Br/Ge(111) at a coverage of one Br on every top-layer Ge atom, etch step (*Ge)3GeBr + H(g) → (*Ge)2GeHBr + *Ge• (H• breaking the Ge-Ge back bond), 1.25 nm² slab model | r2SCAN+rVV10 (remark: its k-points omit Γ, so the gap may be too wide; the saddle may be that of another motion) | calculated E_gap (thin slab, incl. surface states, TS) 0.96 eV